trigonal CuFeSe2 (copper iron diselenide) in P3m1, No. 156, under biaxial strain of +1.5% in the (0001) plane / MS2 / density of states within about 0.2 eV of the Fermi level 1.089 states/eV per atom / mean Fermi velocity 1.640 10⁵ m/s / spin polarisation near the Fermi level -50.79 % / largest spin moment on one atom 3.477 μB
trigonal Sn3STe2 in P-3m1, No. 164 / PBE0 (remark: doubtful: the step to a band edge, which was taken from another method's bands, may not hold here) / calculated band gap 0.31 eV
ErNbO2 in R-3m / DFT (PBEsol) / density of states within about 0.2 eV of the Fermi level 1.727 states/eV per atom / mean Fermi velocity 1.313 10⁵ m/s / spin polarisation near the Fermi level -75.53 % / largest spin moment on one atom 2.342 μB
orthorhombic FeTiP in Pnma, No. 62 / DFT (PBE) / net moment 0.00 μB/atom